| formula | symmetry | system | method | result |
|---|---|---|---|---|
| pyrite-type O2Pb | - | [110]–[001] shear strain: +1.5% | DFT (r2SCAN) | strain-induced change in total energy 0.670 meV/atom; shear stress 1.116 GPa |
| AsCdP3Sn2Zn | P1 | +1% isotropic strain within the (001) plane | DFT (r2SCAN) | strain-induced change in total energy 1.412 meV/atom; average of the two in-plane principal stresses (tension taken as positive) 0.904 GPa |
| Al2GaIn2N5 | R3m | +2% [1-100] uniaxial strain | DFT (r2SCAN) | strain-induced change in total energy 3.559 meV/atom; uniaxial stress (tension positive) 4.560 GPa |
| In2Al2N3P | Cm | +1% uniaxial strain along [001] | DFT (r2SCAN) | strain-induced change in total energy 0.805 meV/atom; uniaxial stress (tension positive) 1.667 GPa |